Compound  Symmetry  System  Theory  Remark  Result
TiAl3 (titanium trialuminide)  I4/mmm, tetragonal  V_Ti–I complex, I with 3 Ti and 9 Al neighbors, one Al leaving its site to form the antisite Al_Ti, incl. vacancy formation, μ_I from HI consumed and H2 released, μ_Ti from pure Ti  RPBE on rescaled r2SCAN geometries  not checked against measurements  solution energy without ZPE correction 4.62 eV; solution energy with zero-point vibrational energy (ZPVE) evaluated at the r2SCAN level 4.64 eV
uncovered (110) face of molybdenum  -  band of the C-C stretch of CH3 bonded to C (mixed with the rock of CH3 bonded to C; symmetric N-C stretch of CH bonded to two C and N; the highest in wavenumber of 3 such; one mode per cell) at the reacting site after the step SiH3(NiPr2) → SiH3* + NiPr2*, 1.1 nm² surface cell  DFT (PBEsol)  the product may have lower forms  mean internuclear distance r of the bonds taking part in the stretch 1.523 Å
clean GaN(10-10), with one Mg atom in the nearest like top site that isn't bonded to the site  -  reaction Ga(CH3)3(g) → Ga(CH3)2* + CH3* (dissociative adsorption; Ga(CH3)2 goes to the N atom and CH3 to the Ga atom) at two bonded surface atoms (bare Ga and bare N), 1.32 nm² cell  HSE06-D3(BJ)//r2SCAN+rVV10  r2SCAN+rVV10 missed its lab check on barriers; a lower path may exist  Ea from the adsorbed state 0.05 eV; apparent barrier referenced to separated reactants -1.94 eV; barrier for the reverse reaction 0.62 eV
rutile germania  -  Al_Ge–Sb_Ge pair, charge 0, atom: Al with 6 O at 1.85 to 1.92 Å, part of the defect  r2SCAN meta-GGA  -  net Bader charge on Al in the ground state 2.54 e